Relaxed structures from a DFT study of P on As's site in Ga7AlAs8 (F-43m)

They can include metastable forms and reference structures, such as a clean host or a free molecule. Learned potentials proposed many of the starting structures, and made any amorphous part.

A periodic cell (Al4As31Ga28P), relaxed in r2SCAN:
64
Lattice="0 11.3396 0 -11.3396 0 0 0 0 11.3396" pbc="T T T"
Al -5.673 0.003 0.006
Al -11.335 5.666 0.006
As -7.08 1.436 1.424
As -1.412 1.423 1.415
As -9.903 4.258 1.424
As -4.256 4.253 1.421
As -7.085 7.084 1.421
As -1.411 7.091 1.414
As -9.916 9.926 1.414
As -4.248 9.926 1.412
Ga -8.5 0.01 2.83
Ga -2.836 0.009 2.829
Ga -11.327 2.838 2.831
Ga -2.835 5.678 2.83
Ga -11.328 8.502 2.831
Ga -5.66 8.505 2.831
Ga -5.698 2.873 2.864
Ga -8.463 5.64 2.863
As -4.262 1.429 4.25
P -7.082 4.257 4.242
As -1.414 4.256 4.245
As -9.909 7.074 4.249
As -7.084 9.925 4.247
As -1.413 9.926 4.244
As -9.912 1.425 4.256
As -4.268 7.071 4.258
Ga -8.465 2.875 5.623
Al -5.71 5.627 5.631
Al -11.335 0.003 5.668
Ga -5.667 0.003 5.667
Ga -2.832 2.839 5.664
Ga -11.337 5.671 5.667
Ga -8.501 8.506 5.664
Ga -2.837 8.502 5.658
As -7.084 1.435 7.071
As -1.412 1.423 7.081
As -9.904 4.256 7.072
As -4.258 4.258 7.069
As -7.081 7.079 7.067
As -1.415 7.092 7.082
As -9.915 9.927 7.081
As -4.246 9.924 7.083
Ga -8.499 0.009 8.494
Ga -2.832 0.01 8.501
Ga -11.329 2.839 8.493
Ga -5.66 2.838 8.497
Ga -8.5 5.679 8.499
Ga -2.837 5.673 8.494
Ga -11.329 8.507 8.5
Ga -5.667 8.502 8.491
As -9.921 1.418 9.92
As -4.258 1.415 9.925
As -7.083 4.255 9.916
As -1.411 4.256 9.914
As -9.925 7.083 9.925
As -4.252 7.089 9.919
As -7.081 9.926 9.914
As -1.415 9.924 9.914
Ga -11.338 0.001 11.335
Ga -8.501 2.838 11.335
Ga -2.835 2.837 11.333
Ga -5.667 5.672 11.337
Ga -8.502 8.504 11.333
Ga -2.83 8.508 11.335

A periodic cell (Al4As31Ga28P), relaxed in r2SCAN:
64
Lattice="0 11.3396 0 -11.3396 0 0 0 0 11.3396" pbc="T T T"
Ga -5.668 5.674 -0.001
Al -0.007 5.665 0.005
Al -5.676 11.335 0.005
As -7.088 1.419 1.417
As -1.418 1.407 1.405
As -9.921 4.252 1.416
As -4.251 4.254 1.416
As -7.089 7.09 1.417
As -1.419 7.102 1.403
As -9.934 9.923 1.405
As -4.241 9.923 1.403
Ga -8.513 0.004 2.829
Ga -2.835 0 2.831
Ga -11.336 2.829 2.829
Ga -5.669 2.835 2.834
Ga -8.506 5.671 2.834
Ga -2.835 5.681 2.829
Ga -5.66 8.506 2.829
Ga -0.001 8.505 2.831
As -7.088 4.252 4.248
As -7.089 9.922 4.25
As -1.418 9.923 4.25
As -9.933 1.408 4.258
As -4.254 1.413 4.254
As -1.418 4.253 4.251
As -9.926 7.087 4.254
As -4.261 7.079 4.259
Ga -8.507 2.834 5.662
Ga -2.836 2.83 5.673
Al -5.677 5.663 5.675
Ga -0.003 5.675 5.676
Ga -8.51 8.506 5.674
Ga -2.837 8.504 5.665
Ga -5.666 11.337 5.676
Al -0.007 11.334 5.677
As -7.089 1.418 7.087
As -1.42 1.409 7.097
As -9.922 4.252 7.088
As -4.251 4.252 7.087
As -7.088 7.09 7.087
As -1.418 7.102 7.098
As -9.933 9.921 7.097
As -4.239 9.923 7.098
Ga -8.508 0 8.504
Ga -5.66 2.828 8.505
Ga -0.001 2.833 8.504
Ga -8.513 5.681 8.505
Ga -2.836 5.673 8.503
Ga -5.669 8.506 8.503
Ga -0.032 8.54 8.54
Ga -2.801 11.31 8.54
As -9.938 1.403 9.926
As -4.249 1.398 9.928
As -7.089 4.251 9.919
As -1.419 4.253 9.919
As -9.944 7.091 9.928
As -4.245 7.096 9.924
As -7.088 9.923 9.92
P -1.419 9.923 9.918
Ga -8.511 2.829 11.337
Ga -2.837 2.833 11.334
Ga -8.509 8.504 11.333
Ga -2.801 8.543 11.3
Ga -0.039 11.302 11.304

A periodic cell (Al4As31Ga28P, charge +2), relaxed in r2SCAN with forces of up to 0.12 eV/Å left:
64
Lattice="0 11.3396 0 -11.3396 0 0 0 0 11.3396" pbc="T T T"
Ga -8.494 2.826 0.005
Al 0.001 5.654 0.012
Ga -8.424 8.501 0.036
Ga -11.16 0.163 0.147
Ga -5.739 5.615 0.057
As -7.075 1.406 1.399
As -1.449 1.425 1.43
As -4.259 4.238 1.425
As -9.905 4.255 1.413
As -1.422 7.08 1.389
As -9.933 9.872 1.419
As -4.192 9.912 1.361
As -7.059 7.089 1.48
Ga -8.502 0.015 2.808
Ga -11.283 2.833 2.835
Ga -5.681 2.836 2.831
Ga -8.496 5.666 2.844
Ga -2.843 5.685 2.817
Ga -5.579 8.503 2.831
Ga -0.067 8.505 2.831
Ga -2.843 11.319 2.841
As -4.26 1.426 4.236
As -1.453 4.237 4.243
As -9.926 7.138 4.238
As -7.074 9.92 4.183
As -9.908 1.41 4.26
As -7.079 4.267 4.259
As -4.206 7.084 4.296
As -1.427 9.931 4.271
Ga -11.162 5.517 5.505
Ga -5.754 0.065 5.607
Ga -8.44 8.51 5.64
Al -0.001 0.007 5.659
Ga -2.842 2.811 5.69
Ga -8.505 2.864 5.657
Al -5.654 5.67 5.675
Ga -2.903 8.613 5.708
As -9.812 9.992 7.024
As -4.405 9.983 7.037
As -1.426 1.382 7.085
As -7.075 1.488 7.085
As -9.937 4.251 7.139
As -4.206 4.287 7.087
As -7.082 7.077 7.073
As -1.636 7.556 7.573
Ga -2.856 11.249 8.428
Ga -8.435 0.035 8.496
Ga -5.581 2.826 8.505
Ga -0.069 2.832 8.502
Ga -8.433 5.643 8.508
Ga -5.7 8.501 8.504
Ga -2.906 5.696 8.617
Ga -10.932 8.539 8.558
P -1.647 9.41 9.424
As -9.921 1.432 9.868
As -4.193 1.356 9.916
As -7.06 4.192 9.917
As -1.425 4.266 9.936
As -7.081 9.934 9.929
As -9.798 7.015 10.007
As -4.394 7.04 9.98
Ga -2.845 2.838 11.324
Ga -2.854 8.425 11.259
Al -5.648 11.329 11.334

A periodic cell (Al8As63Ga56P), relaxed in r2SCAN:
128
Lattice="-11.3396 0 11.3396 0 11.3396 11.3396 -11.3396 11.3396 0" pbc="T T T"
Ga 0.001 -0.001 0
As -1.415 1.418 1.418
As -4.251 4.252 1.417
As -7.086 7.087 1.416
As -9.92 9.923 1.419
Ga -5.671 2.834 2.835
Ga -8.505 5.669 2.834
Ga -14.174 11.337 2.834
As -4.252 1.417 4.253
As -7.087 4.254 4.253
As -1.418 4.252 4.252
As -9.923 7.088 4.253
As -4.254 7.086 4.254
As -12.756 9.923 4.253
As -7.088 9.921 4.252
As -9.911 12.768 4.255
Ga -8.504 2.835 5.668
Ga -11.34 5.67 5.67
Al -5.67 5.669 5.67
Ga -8.505 8.505 5.673
Ga -17.008 11.338 5.67
Al -11.333 11.344 5.666
Ga -5.67 11.341 5.67
Ga -14.173 14.174 5.673
Ga -11.337 17.009 5.67
As -7.087 1.416 7.087
As -9.922 4.252 7.089
As -4.252 4.254 7.086
As -12.759 7.087 7.088
As -7.084 7.086 7.085
As -1.415 7.087 7.086
As -15.591 9.919 7.089
As -9.923 9.926 7.086
As -4.252 9.922 7.087
As -12.752 12.755 7.084
As -7.087 12.769 7.075
As -9.909 15.592 7.076
Ga -8.504 5.673 8.505
Ga -11.336 8.505 8.504
Ga -5.671 8.505 8.505
Ga -19.845 11.337 8.506
Ga -14.174 11.343 8.505
Ga -8.503 11.343 8.498
Ga -17.006 14.174 8.504
Ga -11.336 14.176 8.499
Ga -14.174 17.008 8.505
As -9.921 1.419 9.924
As -12.756 4.256 9.922
As -7.086 4.253 9.922
As -15.591 7.088 9.919
As -9.925 7.085 9.926
As -4.253 7.087 9.923
As -18.424 9.923 9.922
As -12.758 9.922 9.922
As -7.087 9.923 9.923
As -1.418 9.922 9.922
As -15.596 12.754 9.927
As -9.922 12.757 9.919
As -4.255 12.757 9.924
As -12.756 15.593 9.923
As -7.088 15.592 9.923
As -9.923 18.425 9.923
Ga -14.173 2.835 11.337
Ga -17.008 5.67 11.338
Al -11.333 5.666 11.346
Ga -19.843 8.505 11.336
Ga -14.174 8.504 11.342
Ga -8.504 8.499 11.343
Al -17.013 11.344 11.346
Ga -11.339 11.339 11.338
Al -5.67 11.338 11.339
Ga -19.844 14.175 11.343
Ga -14.179 14.175 11.342
Ga -8.505 14.174 11.341
Ga -17.008 17.009 11.341
Al -11.339 17.009 11.339
Ga -14.175 19.844 11.342
As -9.91 4.254 12.768
As -12.751 7.086 12.754
As -7.086 7.076 12.768
As -15.592 9.926 12.755
As -9.923 9.92 12.757
As -4.254 9.923 12.757
As -18.423 12.77 12.767
As -12.758 12.755 12.756
As -7.085 12.755 12.754
As -15.603 15.591 12.768
As -9.923 15.593 12.756
As -12.756 18.424 12.756
Ga -14.173 5.674 14.174
Ga -17.006 8.506 14.173
Ga -11.335 8.498 14.176
Ga -19.843 11.345 14.174
Ga -14.181 11.344 14.176
Ga -8.504 11.342 14.174
Ga -22.674 14.175 14.174
Ga -17.045 14.21 14.21
Ga -11.338 14.174 14.174
Ga -19.809 16.974 14.208
Ga -14.177 17.013 14.175
Ga -17.005 19.842 14.175
Ga -11.342 19.845 14.174
As -9.91 7.075 15.593
As -12.756 9.924 15.591
As -7.086 9.922 15.592
As -15.604 12.769 15.594
As -9.925 12.755 15.594
P -18.43 15.592 15.586
As -12.757 15.593 15.591
As -15.607 18.412 15.596
Ga -14.173 8.505 17.007
Al -11.34 11.338 17.009
Ga -19.807 14.211 16.971
Ga -14.176 14.175 17.012
Al -17.05 16.967 16.968
Ga -19.844 19.842 17.011
Ga -14.18 19.838 17.006
As -9.922 9.923 18.425
As -12.755 12.757 18.423
As -15.606 15.595 18.411
As -18.423 18.411 18.409
Ga -11.336 8.505 19.844
Ga -14.174 11.343 19.844
Ga -17.006 14.176 19.842
Ga -11.342 14.174 19.845
Ga -19.843 17.013 19.842
Ga -14.181 17.005 19.837
Ga -17.014 19.836 19.837

A periodic cell (Al4As31Ga28P), relaxed in HSE06:
64
Lattice="0 11.3396 0 -11.3396 0 0 0 0 11.3396" pbc="T T T"
Al -5.673 0.003 0.006
Al -11.335 5.666 0.006
As -7.08 1.436 1.424
As -1.412 1.423 1.415
As -9.903 4.258 1.424
As -4.256 4.253 1.421
As -7.085 7.084 1.421
As -1.411 7.091 1.414
As -9.916 9.926 1.414
As -4.248 9.926 1.412
Ga -8.5 0.01 2.83
Ga -2.836 0.009 2.829
Ga -11.327 2.838 2.831
Ga -2.835 5.678 2.83
Ga -11.328 8.502 2.831
Ga -5.66 8.505 2.831
Ga -5.698 2.873 2.864
Ga -8.463 5.64 2.863
As -4.262 1.429 4.25
P -7.082 4.257 4.242
As -1.414 4.256 4.245
As -9.909 7.074 4.249
As -7.084 9.925 4.247
As -1.413 9.926 4.244
As -9.912 1.425 4.256
As -4.268 7.071 4.258
Ga -8.465 2.875 5.623
Al -5.71 5.627 5.631
Al -11.335 0.003 5.668
Ga -5.667 0.003 5.667
Ga -2.832 2.839 5.664
Ga -11.337 5.671 5.667
Ga -8.501 8.506 5.664
Ga -2.837 8.502 5.658
As -7.084 1.435 7.071
As -1.412 1.423 7.081
As -9.904 4.256 7.072
As -4.258 4.258 7.069
As -7.081 7.079 7.067
As -1.415 7.092 7.082
As -9.915 9.927 7.081
As -4.246 9.924 7.083
Ga -8.499 0.009 8.494
Ga -2.832 0.01 8.501
Ga -11.329 2.839 8.493
Ga -5.66 2.838 8.497
Ga -8.5 5.679 8.499
Ga -2.837 5.673 8.494
Ga -11.329 8.507 8.5
Ga -5.667 8.502 8.491
As -9.921 1.418 9.92
As -4.258 1.415 9.925
As -7.083 4.255 9.916
As -1.411 4.256 9.914
As -9.925 7.083 9.925
As -4.252 7.089 9.919
As -7.081 9.926 9.914
As -1.415 9.924 9.914
Ga -11.338 0.001 11.335
Ga -8.501 2.838 11.335
Ga -2.835 2.837 11.333
Ga -5.667 5.672 11.337
Ga -8.502 8.504 11.333
Ga -2.83 8.508 11.335

A periodic cell (Al4As31Ga28P), relaxed in DD-RSH-CAM:
64
Lattice="0 11.3396 0 -11.3396 0 0 0 0 11.3396" pbc="T T T"
Al -5.672 0.004 0.006
Al -11.335 5.667 0.006
As -7.075 1.43 1.419
As -1.412 1.423 1.414
As -9.909 4.263 1.419
As -4.256 4.253 1.421
As -7.084 7.084 1.421
As -1.407 7.084 1.409
As -9.916 9.927 1.413
As -4.254 9.93 1.408
Ga -8.501 0.01 2.831
Ga -2.836 0.008 2.829
Ga -11.328 2.837 2.832
Ga -2.836 5.678 2.831
Ga -11.329 8.502 2.83
Ga -5.661 8.504 2.832
Ga -5.699 2.873 2.864
Ga -8.463 5.639 2.863
As -4.26 1.43 4.248
P -7.078 4.262 4.249
As -1.414 4.256 4.245
As -9.908 7.076 4.248
As -7.083 9.926 4.247
As -9.915 1.421 4.26
As -4.272 7.067 4.262
As -1.409 9.93 4.251
Ga -8.465 2.874 5.624
Al -5.71 5.628 5.631
Al -11.335 0.003 5.668
Ga -5.667 0.003 5.667
Ga -2.832 2.839 5.665
Ga -11.336 5.672 5.667
Ga -8.501 8.506 5.665
Ga -2.838 8.502 5.659
As -7.084 1.434 7.07
As -1.408 1.417 7.076
As -9.904 4.257 7.071
As -4.264 4.263 7.064
As -7.077 7.073 7.062
As -1.415 7.092 7.082
As -9.921 9.931 7.077
As -4.246 9.925 7.082
Ga -8.499 0.008 8.494
Ga -2.833 0.009 8.501
Ga -11.33 2.839 8.493
Ga -5.661 2.837 8.498
Ga -8.501 5.679 8.5
Ga -2.836 5.672 8.494
Ga -11.33 8.507 8.5
Ga -5.668 8.502 8.491
As -9.92 1.419 9.919
As -4.261 1.411 9.928
As -7.082 4.255 9.916
As -1.407 4.261 9.921
As -9.928 7.08 9.928
As -4.251 7.09 9.917
As -7.077 9.931 9.92
As -1.414 9.924 9.914
Ga -11.338 0.001 11.335
Ga -8.501 2.838 11.336
Ga -2.835 2.836 11.334
Ga -5.667 5.672 11.337
Ga -8.502 8.504 11.334
Ga -2.83 8.508 11.336
